DFT results

2-atom Mo cluster on a θ-TaN(0001) slab whose next N plane is replaced entirely by NH, unreacted with the surface by r2SCAN+rVV10 (remark: this method missed its lab check; rests on an intact structure that is metastable against reacting with the surface; the slab's magnetism may be an artefact; an idealized termination) → energy of the heaped or upright form less the flat-lying form -0.06 eV
reaction Al(C2H5)3* → Al(C2H5)2* + C2H5* on Al-terminated RuAl(100) precovered with 4.7 C2H5 per nm², surface cell area 1.07 nm² by harmonic transition-state theory on RPBE//rev-vdW-DF2 (remark: the barrier may be too high, as the path starts above the reactants' lowest state; the layer rearranges into a higher form than its reference, and a lower one may exist; may be too fast, as any rise to the separated fragments isn't counted) → log10 of the probability of reaction per impinging gas molecule at 300 °C, provided the layer does not block it -39.6
bare Ru(0001) surface, reaction [C5H6O2]H* + Ru(EtCp)(NC4H4) → [C5H6O2]Ru(NC4H4)* + EtCpH (Ru(EtCp)(NC4H4) = (ethylcyclopentadienyl)(pyrrolyl)ruthenium) at a full inhibitor layer of acetylacetone (enol) (bound by Hacac → C5H7O2* + ½ H2; 2.5 per nm²), 1.57 nm² surface unit cell, gas-phase pressure of 10 Pa by transition-state theory on optB88-vdW//r2SCAN+rVV10 (remark: not checked against measurements; from a constrained structure, not a true saddle; the final products' energy is unknown; with estimated vibrations) → log10(r_net / s⁻¹) per site at 150 °C, competing reactions neglected -32.8, log10(r_net / s⁻¹) per site at 250 °C, competing reactions neglected -26.7, log10(r_net / s⁻¹) per site at 350 °C, competing reactions neglected -22.6
pre-reaction complex of the gas-phase silylation CuI + SiH4 → Cu(SiH3) + HI, singlet spin state by ωB97X-D3(BJ) → Cu–I distance (bond broken in the reaction) 2.38 Å, Cu-I Mayer bond order (bond broken by the reaction) 1.07, H–Si distance (bond broken in the reaction) 1.56 Å, H-Si Mayer bond order (bond broken by the reaction) 0.59, copper–silicon distance for the bond that the reaction forms 2.48 Å, bond order (Mayer) of the Cu–Si bond formed on going from reactants to products 0.41